Calculated properties

| Compound | Space group | Theory | Formation energy [eV/atom] |
|---|---|---|---|
| CuNa2CsO2 | I4/mmm, tetragonal | r²SCAN+rVV10 | -1.25 |
| Pt3Ni2Th | P6/mmm, hexagonal | r²SCAN | -0.74 |